Simulation summary

crystal & space group & functional & volumetric mass density [g/cm^3] & average nearest-neighbor distance [Å] & unit-cell parameter a [Å] & c-axis length [Å] & ⟨d$_{NN}$⟩ (Al site, 4-fold coordination) [Å] \\
\hline
InAlSb2 & R3m & LDA & 5.137 & 2.687 & 4.449 & 21.79 & 2.683 \\